Simulation summary

We ran r2SCAN on Co₂ZrSc₃ (space group Pmc2₁) and found that its imaginary dielectric function ε_2 (interband only) at 0.5 eV is 67, its imaginary dielectric function ε_2 (interband only) at 0.75 eV is 40, its imaginary dielectric function ε_2 (interband only) at 1 eV is 29, its imaginary dielectric function ε_2 (interband only) at 1.25 eV is 26, its imaginary dielectric function ε_2 (interband only) at 1.5 eV is 23 and its imaginary dielectric function ε_2 (interband only) at 2 eV is 20.

When Al₅PtPdBa (space group Imm2) is calculated with r2SCAN, the imaginary dielectric function ε_2 (interband only) at 3 eV is 12 and the imaginary dielectric function ε_2 (interband only) at 5 eV is 6.3.

When SrYAgSn (space group F-43m) is calculated with r2SCAN, the imaginary dielectric function ε_2 (interband only) at 3 eV is 12 and the imaginary dielectric function ε_2 (interband only) at 5 eV is 6.2.

When AlRu₃Hf₂ (space group P4/mmm) is calculated with r2SCAN, the imaginary dielectric function ε_2 (interband only) at 3 eV is 18 and the imaginary dielectric function ε_2 (interband only) at 5 eV is 13.